First-principles data

Within r²SCAN+rVV10, the reaction HfCl4 → HfCl3* + Cl* at a full inhibitor layer of pyridine (bound by pyridine → C5H4N* + ½ H2; 4.6 per nm²) on clean (110) facet of Mo (lateral cell area: 1.54 nm²) is found to have a partial charge of the reacting Mo atom at the transition state from Bader analysis of 0.34 e, a partial charge of the reacting Hf atom at the transition state from Bader analysis of 2.20 e and a partial charge of the reacting Cl atom at the transition state from Bader analysis of -0.65 e.